Calculated properties

Formula, Space group, Functional, Long-wavelength index of refraction, High-frequency dielectric constant ε∞, RI at 589 nm, Long-wavelength refractive-index anisotropy, Δn(589 nm), Vd
C22H16N2O, P1, r2SCAN+rVV10 shifted to the HSE06 gap, 1.85, 3.42, 1.91, 0.095, 0.112, 17